First-principles data

- monoclinic CaAlB$_{3}$O$_{7}$ [No. 7]: r²SCAN, of the electrons alone, at long wavelengths birefringence 0.011, refractive index 1.719; vs experiment: CaAlB3O7 (johachidolite, Cmme): refractive index = 1.717 (at 589 nm, single value)
- zinc-blende BeS [No. 216]: r²SCAN's harmonic phonons zero-point shift of the gap at a fixed lattice, with r2SCAN's phonons -208 meV, shift of the gap at 300 K at a fixed lattice, with r2SCAN's phonons -255 meV
- Ni2(PO4)F [C2/c]: r²SCAN+U largest atomic moment 1.73 μB, magnetisation 0.00 T, lead of parallel spins over the best other order -7 meV per magnetic atom
- BAsO3 [Cc]: r²SCAN volume 13.9 Å³ per atom
- rhombohedral Ba$_{2}$Hg$_{6}$ZrTi$_{7}$O$_{24}$ [No. 146]: r²SCANh (remark: without LO-TO splitting) highest zone-center phonon 801 cm⁻¹
- monoclinic Sm$_{2}$GeO$_{5}$ [No. 15]: HSE06 lattice thermal conductivity in its best direction at 300 K by the Boltzmann equation in HSE06 2.79 W/(m K)
- rhombohedral Ag$_{5}$Zn$_{4}$Al [No. 166]: r²SCAN volume 15.6 Å³ per atom
- Cs8O [I4/m], (231) surface: r²SCAN surface energy 0.03 J/m²
- IrSi2 [Fm-3m]: r²SCAN formation energy -0.53 eV per atom
- monoclinic Y$_{2}$MgZrS$_{6}$ [No. 14]: HSE06 calculated least direct gap 2.84 eV
- double perovskite Sr$_{2}$CdTeO$_{6}$: r²SCAN change of the gap with temperature near 300 K at a fixed lattice, with r2SCAN's phonons -0.783 meV/K
- cubic LiNi$_{4}$Be$_{3}$ [No. 229], spin-orbit: if heavy: r²SCAN phonon-limited resistivity at 300 K along the best direction in r2SCAN, with any correction for spin-orbit coupling 4.30 μΩ cm, ratio of the highest to the lowest resistivity by direction in r2SCAN, with any correction for spin-orbit coupling 1.00, phonon-limited resistivity at 77 K by Ziman's formula in r2SCAN, with any correction for spin-orbit coupling 0.37 μΩ cm, rise of the phonon-limited resistivity with temperature at 300 K in r2SCAN, with any correction for spin-orbit coupling 0.434 % per K, Drude lifetime of the electrons at 300 K in r2SCAN, with any correction for spin-orbit coupling 36.8 fs, plasma energy in r2SCAN, with any correction for spin-orbit coupling 5.56 eV
- monoclinic CuAgAsP$_{3}$ [No. 14]: AMSET without the carriers' screening of phonons (r²SCAN's bands fitted to HSE06's, with spin-orbit coupling) peak power factor with holes at 600 K by AMSET along the best axis 84.4 μW/(cm K²), conductivity with 10¹⁹ holes per cm³ at 600 K by AMSET 86 S/cm, mobility with 10¹⁹ holes per cm³ at 600 K by AMSET 53 cm²/(V s)
- tetragonal Ti$_{5}$Re$_{8}$Cu [No. 123]: r²SCAN volume 14.9 Å³ per atom
- orthorhombic Tl$_{2}$LaBr$_{5}$(101) [No. 62]: r²SCAN+rVV10 ionization energy 6.34 eV
- Dy6ReO12 [P21/c]: r²SCAN (remark: 4f moments left out) largest atomic moment 0.42 μB, magnetisation 0.00 T, lead of parallel spins over the best other order -4 meV per magnetic atom